Calculated properties

[optB86b-vdW on r²SCAN geometries] ZrB2 (zirconium boride) (P6/mmm), Ag interstitial migration (remark: not checked against measurements): ΔE (true interstitial − most stable form, on a host atom's site) = 3.67 eV
[r2SCAN] Nb2N (niobium subnitride) (P-31m), Si interstitial migration (remark: not checked against measurements): ΔE (true interstitial − most stable form, on a host atom's site) = 0.72 eV
[PBEsol on r²SCAN geometries] HfN (hafnium(III) nitride) (Fm-3m), Ga interstitial migration (remark: not checked against measurements): ΔE (true interstitial − most stable form, on a host atom's site) = 2.80 eV